binary-encounter-Bethe (BEB) theory on Hartree-Fock orbitals with an ωB97M-V threshold run on gaseous GeCl3(NEtMe), name: trichloro(ethylmethylamino)germane (remark: not checked against measurements) finished: total ionisation cross section σ_ion for 70 eV electrons = 21.3 Å², total ionisation cross section σ_ion for 100 eV electrons = 20.7 Å², total ionisation cross section σ_ion for 200 eV electrons = 16.3 Å², total ionisation cross section σ_ion for 500 eV electrons = 9.48 Å², total ionisation cross section σ_ion for 1000 eV electrons = 5.72 Å²
binary-encounter-Bethe (BEB) theory on Hartree-Fock orbitals with an ωB97M-V threshold run on gaseous IrClBr3, name: tribromochloroiridium (remark: not checked against measurements; its ionization threshold is unsure; Hartree-Fock's electronic state may differ from DFT's; a ground state's spin is unsure) finished: total ionisation cross section σ_ion for 70 eV electrons = 18.7 Å², total ionisation cross section σ_ion for 100 eV electrons = 17.9 Å², total ionisation cross section σ_ion for 200 eV electrons = 13.9 Å², total ionisation cross section σ_ion for 500 eV electrons = 8.03 Å², total ionisation cross section σ_ion for 1000 eV electrons = 4.83 Å²
binary-encounter-Bethe (BEB) theory on Hartree-Fock orbitals with an ωB97M-V threshold run on gaseous InCl(NH3), name: amminechloroindium (remark: not checked against measurements) finished: total ionisation cross section σ_ion for 70 eV electrons = 10.8 Å², total ionisation cross section σ_ion for 100 eV electrons = 10.4 Å², total ionisation cross section σ_ion for 200 eV electrons = 8.26 Å², total ionisation cross section σ_ion for 500 eV electrons = 4.95 Å², total ionisation cross section σ_ion for 1000 eV electrons = 3.04 Å²
binary-encounter-Bethe (BEB) theory on Hartree-Fock orbitals with an ωB97M-V threshold run on gaseous TeCl(NCO), name: chloro(isocyanato)tellurium (remark: not checked against measurements) finished: total ionisation cross section σ_ion for 70 eV electrons = 11.3 Å², total ionisation cross section σ_ion for 100 eV electrons = 11.0 Å², total ionisation cross section σ_ion for 200 eV electrons = 8.73 Å², total ionisation cross section σ_ion for 500 eV electrons = 5.13 Å², total ionisation cross section σ_ion for 1000 eV electrons = 3.11 Å²
binary-encounter-Bethe (BEB) theory on Hartree-Fock orbitals with an ωB97M-V threshold run on gaseous MoH2Cl3, name: trichlorodihydridomolybdenum (remark: not checked against measurements; Hartree-Fock's electronic state may differ from DFT's) finished: total ionisation cross section σ_ion for 70 eV electrons = 14.0 Å², total ionisation cross section σ_ion for 100 eV electrons = 13.5 Å², total ionisation cross section σ_ion for 200 eV electrons = 10.7 Å², total ionisation cross section σ_ion for 500 eV electrons = 6.20 Å², total ionisation cross section σ_ion for 1000 eV electrons = 3.75 Å²
binary-encounter-Bethe (BEB) theory on Hartree-Fock orbitals with an ωB97M-V threshold run on gaseous TiH(NHMe)3, name: hydridotris(methylamido)titanium (remark: not checked against measurements; Hartree-Fock's electronic state may differ from DFT's) finished: total ionisation cross section σ_ion for 70 eV electrons = 20.2 Å², total ionisation cross section σ_ion for 100 eV electrons = 19.7 Å², total ionisation cross section σ_ion for 200 eV electrons = 15.8 Å², total ionisation cross section σ_ion for 500 eV electrons = 9.32 Å², total ionisation cross section σ_ion for 1000 eV electrons = 5.66 Å²
binary-encounter-Bethe (BEB) theory on Hartree-Fock orbitals with an ωB97M-V threshold run on gaseous SiH2ClI, name: chloroiodosilane (remark: not checked against measurements) finished: total ionisation cross section σ_ion for 70 eV electrons = 11.9 Å², total ionisation cross section σ_ion for 100 eV electrons = 11.1 Å², total ionisation cross section σ_ion for 200 eV electrons = 8.20 Å², total ionisation cross section σ_ion for 500 eV electrons = 4.55 Å², total ionisation cross section σ_ion for 1000 eV electrons = 2.69 Å²
binary-encounter-Bethe (BEB) theory on Hartree-Fock orbitals with an ωB97M-V threshold run on gaseous MoCl3, name: molybdenum trichloride (remark: not checked against measurements; Hartree-Fock's electronic state may differ from DFT's) finished: total ionisation cross section σ_ion for 70 eV electrons = 13.3 Å², total ionisation cross section σ_ion for 100 eV electrons = 12.9 Å², total ionisation cross section σ_ion for 200 eV electrons = 10.1 Å², total ionisation cross section σ_ion for 500 eV electrons = 5.91 Å², total ionisation cross section σ_ion for 1000 eV electrons = 3.57 Å²
binary-encounter-Bethe (BEB) theory on Hartree-Fock orbitals with an ωB97M-V threshold run on gaseous 1,3,5-C6H3F3, name: 1,3,5-trifluorobenzene (remark: not checked against measurements) finished: total ionisation cross section σ_ion for 70 eV electrons = 12.4 Å², total ionisation cross section σ_ion for 100 eV electrons = 12.8 Å², total ionisation cross section σ_ion for 200 eV electrons = 11.0 Å², total ionisation cross section σ_ion for 500 eV electrons = 6.93 Å², total ionisation cross section σ_ion for 1000 eV electrons = 4.33 Å²
binary-encounter-Bethe (BEB) theory on Hartree-Fock orbitals with an ωB97M-V threshold run on gaseous WCl5(NEtMe), name: pentachloro(ethylmethylamido)tungsten (remark: not checked against measurements; Hartree-Fock's electronic state may differ from DFT's) finished: total ionisation cross section σ_ion for 70 eV electrons = 28.4 Å², total ionisation cross section σ_ion for 100 eV electrons = 27.6 Å², total ionisation cross section σ_ion for 200 eV electrons = 21.8 Å², total ionisation cross section σ_ion for 500 eV electrons = 12.7 Å², total ionisation cross section σ_ion for 1000 eV electrons = 7.71 Å²
binary-encounter-Bethe (BEB) theory on Hartree-Fock orbitals with an ωB97M-V threshold run on gaseous MnH(CO)5, name: pentacarbonylhydridomanganese (remark: not checked against measurements; its ionization threshold is unsure; Hartree-Fock's electronic state may differ from DFT's) finished: total ionisation cross section σ_ion for 70 eV electrons = 15.4 Å², total ionisation cross section σ_ion for 100 eV electrons = 16.0 Å², total ionisation cross section σ_ion for 200 eV electrons = 14.1 Å², total ionisation cross section σ_ion for 500 eV electrons = 9.02 Å², total ionisation cross section σ_ion for 1000 eV electrons = 5.68 Å²
binary-encounter-Bethe (BEB) theory on Hartree-Fock orbitals with an ωB97M-V threshold run on gaseous Co(NO), name: nitrosylcobalt (remark: not checked against measurements; its ionization threshold is unsure; Hartree-Fock's electronic state may differ from DFT's; a ground state's spin is unsure; spin-contaminated; lacks the spin-orbit correction) finished: total ionisation cross section σ_ion for 70 eV electrons = 5.99 Å², total ionisation cross section σ_ion for 100 eV electrons = 6.05 Å², total ionisation cross section σ_ion for 200 eV electrons = 5.26 Å², total ionisation cross section σ_ion for 500 eV electrons = 3.43 Å², total ionisation cross section σ_ion for 1000 eV electrons = 2.19 Å²
binary-encounter-Bethe (BEB) theory on Hartree-Fock orbitals with an ωB97M-V threshold run on gaseous InMe2(dmae), name: (2-dimethylaminoethoxo)dimethylindium (remark: not checked against measurements) finished: total ionisation cross section σ_ion for 70 eV electrons = 23.4 Å², total ionisation cross section σ_ion for 100 eV electrons = 23.2 Å², total ionisation cross section σ_ion for 200 eV electrons = 18.9 Å², total ionisation cross section σ_ion for 500 eV electrons = 11.4 Å², total ionisation cross section σ_ion for 1000 eV electrons = 6.99 Å²
binary-encounter-Bethe (BEB) theory on Hartree-Fock orbitals with an ωB97M-V threshold run on gaseous NbBr2, name: niobium dibromide (remark: not checked against measurements; Hartree-Fock's electronic state may differ from DFT's) finished: total ionisation cross section σ_ion for 70 eV electrons = 12.7 Å², total ionisation cross section σ_ion for 100 eV electrons = 11.9 Å², total ionisation cross section σ_ion for 200 eV electrons = 9.02 Å², total ionisation cross section σ_ion for 500 eV electrons = 5.12 Å², total ionisation cross section σ_ion for 1000 eV electrons = 3.06 Å²
binary-encounter-Bethe (BEB) theory on Hartree-Fock orbitals with an ωB97M-V threshold run on gaseous ReCl2, name: rhenium dichloride (remark: not checked against measurements; Hartree-Fock's electronic state may differ from DFT's) finished: total ionisation cross section σ_ion for 70 eV electrons = 11.3 Å², total ionisation cross section σ_ion for 100 eV electrons = 10.9 Å², total ionisation cross section σ_ion for 200 eV electrons = 8.50 Å², total ionisation cross section σ_ion for 500 eV electrons = 4.94 Å², total ionisation cross section σ_ion for 1000 eV electrons = 2.98 Å²
binary-encounter-Bethe (BEB) theory on Hartree-Fock orbitals with an ωB97M-V threshold run on gaseous BCl2(NMe2), name: dichloro(dimethylamino)borane (remark: not checked against measurements) finished: total ionisation cross section σ_ion for 70 eV electrons = 14.9 Å², total ionisation cross section σ_ion for 100 eV electrons = 14.6 Å², total ionisation cross section σ_ion for 200 eV electrons = 11.5 Å², total ionisation cross section σ_ion for 500 eV electrons = 6.72 Å², total ionisation cross section σ_ion for 1000 eV electrons = 4.06 Å²